- amorphous SiO2 with a surface OH density of 4.1 nm⁻², band of the C-H stretch of CH bonded to two C and Ru (5 modes per cell) at the reacting site before the step O-H* + O-Ru(C5H5)* → (O)2Ru* + CpH (earlier: RuCp2 binds at O-H and loses Cp as CpH), 1.5 nm² surface cell: r2SCAN+rVV10 (remark: not checked against measurements; one small patch, and a learned potential made the glass) IR intensity per cell with the field normal to the surface 1.3 km/mol